(110)-oriented thortveitite-type magnesium diarsenate surface, 10.2 Å slab
functional: revTPSS
remark: doubtful: the cells may differ in a second way, such as a distortion that only some of them made, so their differences needn't come from the stated change
theoretical E_g (direct): 3.816 eV

PbSnO2 in Imma, (110) surface, 5.9 Å film
functional: HSE06@PBE
theoretical E_g (direct): 2.689 eV